Calculated properties

Q: What does HSE06 ΔSCF on r²SCAN geometries give for a Ga atom (with a share of the trapped electrons; neighbours O at 1.87, 1.88 and 1.89 Å; nearest metal In at 2.70 Å; 1.62 Å from the defect) at an O vacancy (charge 0; the missing O was bonded to 2 In and 1 Ga; nearest metals Ga at 1.6 Å, In at 1.8 Å, In at 2.4 Å, Ga at 3.4 Å and In at 3.6 Å) in amorphous InGaZnO4 of low density (4.75 g/cm³) (remark: not checked against measurements; a learned potential made the glass)?
A: The E_B(Ga 2p) − ⟨E_B(Ga 2p, defect-free film)⟩ is -0.22 eV.